First-principles data

RPBE//rev-vdW-DF2 gives the reaction AlF3* → AlF2* + F* on Al/Co-terminated CoAl(110) an activation barrier from the adsorbed reactant of 0.70 eV and an energy of the transition state relative to the gas-phase reactant of -0.50 eV.

optB88-vdW//rev-vdW-DF2 gives CH₂CHCH(CH₂)O(ads) → CH₂CHCHCH₂(ads) + O(ads) on the Mo(110) surface (remark: the same calculation in rev-vdW-DF2 missed its lab check) an activation barrier from the adsorbed reactant of 0.06 eV.

optB88-vdW//rev-vdW-DF2 gives the reaction cyclo[CH(CH(CH3)2)CH2CH2CH(CH3)CH2CH2]* → cyclo[C(CH(CH3)2)CH2CH2CH(CH3)CH2CH2]* + H* on Ru(10-15) (remark: the same calculation in rev-vdW-DF2 missed its lab check) an activation barrier from the adsorbed reactant of 0.86 eV and an energy of the transition state relative to the gas-phase reactant of -0.55 eV.

rev-vdW-DF2 gives H₂O(a) → OH(a) + H(a) on the Si-terminated (101̄2) face of TaSi₂ (remark: this method missed its lab check; the surface itself rearranges) an activation barrier from the adsorbed reactant of 0.41 eV and an energy of the transition state relative to the gas-phase reactant of -0.03 eV.

RPBE//rev-vdW-DF2 gives SiClN(C(CH₃)(NCH₃))(CH₃)* → SiN(C(CH₃)(NCH₃))(CH₃)* + Cl* on the Ru/Si-terminated (110) surface of CsCl-type RuSi (remark: the surface itself rearranges) an activation barrier from the adsorbed reactant of 1.02 eV.

rev-vdW-DF2 predicts that CHCHCHCCO* dissociation into CHCHCH* and CCO* on Cu(111) (remark: this method missed its lab check) has an activation barrier from the adsorbed reactant of 0.82 eV.

rev-vdW-DF2 gives SiH₄* dissociation to SiH₃* + H* over Si-precovered, Si-terminated tetragonal MoSi₂(112) (16.9 adatoms/nm²) (1.24 nm² of surface per periodic cell) (remark: this method missed its lab check on clean surfaces' barriers; the surface itself rearranges; the layer rearranges into a lower form than its reference; the layer has a lower arrangement that the search missed; counts from the reactant's rearranged layer) an activation barrier from the adsorbed reactant of 0.39 eV and a reverse activation barrier from the separately adsorbed products of 1.71 eV.

r2SCAN+rVV10//rev-vdW-DF2 predicts that H abstraction from adsorbed SiH₃OC(CH₃)(CHC(CH₃)(O)), giving SiH₂OC(CH₃)(CHC(CH₃)(O))* + H*, on Ni/Si-terminated NiSi(111) (remark: the same calculation in rev-vdW-DF2 missed its lab check; a lower, chelated state may have been missed; the barrier may be too low, as DFT didn't follow the whole path) has an activation barrier from the adsorbed reactant of 0.06 eV.

r2SCAN+rVV10//rev-vdW-DF2 gives the reaction cyclo[CCH2CHCHCHCHCHCH]* → cyclo[CCHCHCHCHCHCHCH]* + H* on Al-terminated θ-CuAl2(001) (remark: the same calculation in rev-vdW-DF2 missed its lab check) an activation barrier from the adsorbed reactant of 1.18 eV.

rev-vdW-DF2 predicts that the surface reaction Al(CH₃CH(CH₂)CH₃)2I(ads) → Al(CH₃CH(CH₂)CH₃)I(ads) + CH₃CH(CH₂)CH₃(ads) on γ-TiAl(110) with Al termination (remark: this method missed its lab check) has an activation barrier from the adsorbed reactant of 0.01 eV and an energy of the transition state relative to the gas-phase reactant of -1.54 eV.

r2SCAN+rVV10//rev-vdW-DF2 predicts that WBr₅(a) → WBr₄(a) + Br(a) on the Si-terminated (112) face of the tetragonal polymorph of WSi₂ (remark: the same calculation in rev-vdW-DF2 missed its lab check; the barrier may be too low, as DFT didn't follow the whole path) has an activation barrier from the adsorbed reactant of 0.09 eV and an energy of the transition state relative to the gas-phase reactant of -3.66 eV.

optB88-vdW//rev-vdW-DF2 predicts that the reaction cyclo[CH2CH2CH2CH2CH2]* → cyclo[CH2CH2CH2CH2CH]* + H* on Si-terminated C49-TiSi2(021) (axes a < c < b) (remark: the same calculation in rev-vdW-DF2 missed its lab check) has an activation barrier from the adsorbed reactant of 1.43 eV and an energy of the transition state relative to the gas-phase reactant of 0.95 eV.